Calculated properties

According to GGA-PBEsol, a neutral vacancy on the N sublattice in tetragonal Hf2TiC2N (I4mm, no. 107) (pure-element reservoirs, 30-atom supercell) has an E_form of 3.62 eV. According to r2SCAN+rVV10, monoclinic Mo3WTe5Se3 (Pm, no. 6) has a V/N of 24.1 Å^3/atom. According to rev-vdW-DF2, rhombohedral GeSb2S2Te2 (R3m, no. 160) has a lattice parameter a of 4.087 Å, a unit-cell parameter c of 39.18 Å, a ρ of 5.585 g/cm³, an average nearest-neighbour interatomic distance of 2.837 Å and an average spacing between adjacent layers of 13.06 Å. At the GGA-PBE level, rhombohedral NbTa2TiC4 (R3m, no. 160) shows a C33 of 532.4 GPa and a C44 of 231.5 GPa.